Simulation summary

* KLaGeS4 (space group P21): HSE calculated widest DOS gap near the Fermi level E_F 3.550 eV, calculated energy gap between occupied and unoccupied states 3.550 eV; vs experiment: band gap 3.4 eV (monoclinic)
* CaGeO3 wollastonite, Bi atom occupying a Ge lattice site (site 2 of 3), on 1 of 6 sublattice sites: OFR2 calculated widest DOS gap near the Fermi level E_F 2.339 eV, calculated energy gap between occupied and unoccupied states 0.664 eV